DFT results

formula & symmetry & case & experiment & method & remark & result \\
\hline
trigonal ordered Ba$_{0.5}$Sr$_{0.5}$PdAs & P$\bar{3}$m1 & - & - & DFT-PBEsol & doubtful & phonon-limited electrical resistivity ρ$_{c}$ at room temperature 535.3 μΩ·cm; electron MFP at room temperature 4.038 nm \\
trigonal Au$_{2}$MgSrZn$_{2}$ & P$\bar{3}$m1 & - & - & DFT (r2SCAN) & doubtful & phonon-limited electrical resistivity ρ$_{c}$ at room temperature 33.65 μΩ·cm \\
BaSrPtGa & R3m & - & - & DFT (r2SCAN) & - & phonon-limited electrical resistivity ρ$_{c}$ at room temperature 102.9 μΩ·cm; electron MFP at room temperature 3.151 nm \\
trigonal ordered Mg$_{1.5}$Zn$_{0.5}$IrSi & P3m1 & - & - & DFT-PBEsol & doubtful & phonon-limited electrical resistivity ρ$_{c}$ at room temperature 281.5 μΩ·cm \\
La2CuO2 & I4/mmm & on the lattice of La2ZnO2 & - & DFT-PBEsol & - & phonon-limited electrical resistivity ρ$_{c}$ at room temperature 802.6 μΩ·cm; dimensionless electron–phonon coupling λ$_{el}$-ph 0.583 \\
tetragonal CuPdSc$_{2}$ & P4/mmm & using the Sc$_{2}$PdAg cell parameters & - & DFT-PBEsol & - & phonon-limited electrical resistivity ρ$_{c}$ at room temperature 28.36 μΩ·cm; electron MFP at room temperature 3.783 nm \\
tetragonal Pd$_{2}$Si & P4/nmm & - & Pd2Si (P-62m): resistivity = 13.73 μΩ cm (single crystal, along c, 293 K) & DFT (r2SCAN) & - & phonon-limited electrical resistivity ρ$_{c}$ at room temperature 22.05 μΩ·cm; dimensionless electron–phonon coupling λ$_{el}$-ph 0.226; electron MFP at room temperature 15.95 nm \\
Ta3Nb2CN4 & P3m1 & - & - & DFT-PBEsol & doubtful & phonon-limited electrical resistivity ρ$_{c}$ at room temperature 108.8 μΩ·cm \\
tetragonal MgNiY$_{2}$ & P4/mmm & using the Y$_{2}$NiZn cell parameters & - & DFT-PBEsol & doubtful & phonon-limited electrical resistivity ρ$_{c}$ at room temperature 37.28 μΩ·cm \\
tetragonal GaInPt$_{5}$ & P4/mmm & - & - & DFT (r2SCAN) & - & phonon-limited electrical resistivity ρ$_{c}$ at room temperature 23.93 μΩ·cm; dimensionless electron–phonon coupling λ$_{el}$-ph 0.467; electron MFP at room temperature 6.714 nm \\
T′-La2CuO4 & I4/mmm & +2% biaxial strain in the (001) plane, other dimensions held & - & DFT-PBEsol & doubtful & phonon-limited electrical resistivity ρ$_{c}$ at room temperature 43980 μΩ·cm \\
CaLaNi2As2 & P-3m1 & - & - & DFT (r2SCAN) & doubtful & phonon-limited electrical resistivity ρ$_{c}$ at room temperature 767.2 μΩ·cm \\
hexagonal PPdSr & P6$_{3}$/mmc & - & - & DFT-PBEsol & doubtful & phonon-limited electrical resistivity ρ$_{c}$ at room temperature 516.9 μΩ·cm \\
tetragonal Ca$_{2}$In & I4/mmm & - & - & DFT (r2SCAN) & - & phonon-limited electrical resistivity ρ$_{c}$ at room temperature 20.32 μΩ·cm; electron MFP at room temperature 7.269 nm \\
hexagonal CuZnZr & P$\bar{6}$m2 & using the ZrAuCu cell parameters & - & DFT-PBEsol & doubtful & phonon-limited electrical resistivity ρ$_{c}$ at room temperature 22.92 μΩ·cm; dimensionless electron–phonon coupling λ$_{el}$-ph 0.742 \\
trigonal Au$_{2}$MgYZn$_{2}$ & P$\bar{3}$m1 & - & - & DFT-PBEsol & doubtful & phonon-limited electrical resistivity ρ$_{c}$ at room temperature 30.13 μΩ·cm \\